Calculated properties

Q: What does DFT (r2SCAN) give for Tl3Cu2Br6 (I4/mmm)?
A: The ΔHf is -0.71 eV/atom.

Task: estimate the r2SCAN+rVV10 result for Nb3AsTe3 (P63/m).
Answer: ΔHf -0.64 eV/atom

Q: What does DFT (r2SCAN) give for La3GaSi3 (Imm2)?
A: The ΔHf is -0.80 eV/atom.

Task: estimate the r2SCAN+U result for Zn2Fe3CrO8 (R-3m).
Answer: ΔHf -1.84 eV/atom

Task: estimate the r2SCAN+rVV10 result for InSbTe3 (P21/m).
Answer: ΔHf -0.26 eV/atom

Q: What does DFT (r2SCAN) give for TiGa2 (I41/amd)?
A: The ΔHf is -0.48 eV/atom.

Q: What does r2SCAN+rVV10 give for monazite LaCrO4?
A: The ΔHf is -2.88 eV/atom.

Q: What does DFT (r2SCAN) give for Mg8Au6Zn (R-3)?
A: The ΔHf is -0.51 eV/atom.

Q: What does r2SCAN+rVV10 give for RbSbCl6 (C2/c)?
A: The ΔHf is -1.36 eV/atom.

Q: What does DFT (r2SCAN) give for BaTi4O9 (Pmmn)?
A: The ΔHf is -3.39 eV/atom.

Task: estimate the DFT (r2SCAN) result for V4GaC3 (P63/mmc).
Answer: ΔHf -0.60 eV/atom

Task: estimate the DFT (r2SCAN) result for GdBiS3 (Pnma).
Answer: ΔHf -1.35 eV/atom